First-principles data

When an O atom (in O3; bonded to O, and to C of the surface; accepting an H bond from O) of reacted O3 (turned into CH3O3 (with CH3 from the slab, on Si)) on low-cristobalite SiO$_{2}$ (101) facet carrying trimethylsilyloxy groups at 2.4/nm² and OH at 2.4/nm² (coverage 0.61 × 10¹⁴ cm⁻²) is calculated with r²SCAN+rVV10 (remark: one of several forms of this termination; other products may be lower), the bond length O-O is 1.41 Å, the bond length O-C (to the surface) is 1.43 Å, the hydrogen-bond length from H to its acceptor (accepted from O) is 2.04 Å and the height above the adsorbate-free surface's top heavy atom is -1.0 Å.
We ran RPBE at r²SCAN's lattice on Ga substituting for Al complexed with an O interstitial in α-Al$_{2}$O$_{3}$ in R-3c (defect charge 0, C1 point symmetry) and found that its bond length O-O (at the defect) is 1.472 Å.
When Zr substituting for Ga complexed with an O interstitial in β-Ga$_{2}$O$_{3}$ in C2/m (charge state +1, 6-fold coordinated Ga site and 3-fold coordinated O site, C1 symmetry) is calculated with PBEsol at r²SCAN's lattice (remark: the structure may be metastable in r2SCAN), the bond length O-O (at the defect, 80-site cell, one k-point) is 1.531 Å.
We ran r²SCAN+rVV10 on an O atom (in HO2; bonded to O, and to Zn of the surface; accepting an H bond from O) of reacted H2O2 (split into HO2 (on Zn) and H (on O)) on clean amorphous InGaZnO$_{4}$ surface (coverage 0.86 × 10¹⁴ cm⁻²) (remark: one small patch, and a learned potential made the glass; other products may be lower) and found that its bond length O-O is 1.47 Å, its bond length O-Zn (to the surface) is 1.94 Å, its hydrogen-bond length from H to its acceptor (accepted from O) is 1.73 Å and its height above the adsorbate-free surface's top heavy atom is 0.1 Å.
We ran PBEsol at r²SCAN's lattice on an O interstitial in bixbyite In$_{2}$O$_{3}$ in Ia-3 (defect charge +1, C1 point symmetry) and found that its bond length O-O (at the defect) is 1.376 Å.
We ran r²SCAN+rVV10 on an O atom (bonded to O, and to Si of the surface; one of 2 alike) of intact adsorbed O2 on clean NiSi(010) slab (Miller indices referred to the Pnma cell with b shortest) (coverage 0.89 × 10¹⁴ cm⁻²) (remark: the thin slab distorts; the surface is metastable, as it has a lower form; at best metastable, as a reacted form is lower) and found that its bond length O-O is 1.49 Å, its bond length O-Si (to the surface) is 1.69 Å and its height above the adsorbate-free surface's top heavy atom is 1.5 Å.